DFT results

With transition-state theory on r2SCAN+rVV10, we obtain for the reaction Si-O + CH3OH → Si-OCH3 + H-O of one molecule with one Si-O bond in H-free amorphous silicon oxycarbide with 9 at.% C (Si$_{42}$C$_{10}$O$_{64}$ model) (local geometry of one site selected for a low transition state: Si–O 1.67 Å, Si–O–Si 158°, 4 O nearest neighbours at the attacked Si, 2 Si at the leaving O) (remark: not checked against measurements; the glass is a bond-switching model; other bonds change too; includes the molecule's move from another atom, where it may react more easily; no tunnelling or back reaction) a log10 of the frequency factor in s⁻¹ at 25 °C, zero-point term included of 13.9, a base-10 logarithm of the unimolecular rate constant in s⁻¹ for reaction of the pre-reactive complex at 400 °C of 8.4, a log10 of the frequency factor in s⁻¹ at 400 °C, zero-point term included of 13.3, a base-10 logarithm of the unimolecular rate constant in s⁻¹ for reaction of the pre-reactive complex at 900 °C of 10.3 and a log10 of the frequency factor in s⁻¹ at 900 °C, zero-point term included of 13.2.

Calculations on the reaction Si-O + CH3OH → Si-OCH3 + H-O of one molecule with one Si-O bond in a-SiO$_2$ with OH:Si = 1:6 (Si$_{36}$O$_{75}$H$_6$ cell) (local geometry of one site selected for a low transition state: Si–O 1.63 Å, Si–O–Si 136°, 4 O nearest neighbours at the attacked Si, 2 Si at the leaving O) with transition-state theory on r2SCAN+rVV10 (remark: not checked against measurements; the glass is a bond-switching model; other bonds change too; no tunnelling or back reaction) yield a log10 of the frequency factor in s⁻¹ at 25 °C, zero-point term included of 14.9, a base-10 logarithm of the unimolecular rate constant in s⁻¹ for reaction of the pre-reactive complex at 400 °C of 9.0, a log10 of the reaction rate per bond in s⁻¹ at 400 °C, in equilibrium with the gas at 1 bar of 1.4, a log10 of the frequency factor in s⁻¹ at 400 °C, zero-point term included of 13.9, a base-10 logarithm of the unimolecular rate constant in s⁻¹ for reaction of the pre-reactive complex at 900 °C of 10.7 and a log10 of the reaction rate per bond in s⁻¹ at 900 °C, in equilibrium with the gas at 1 bar of 2.8.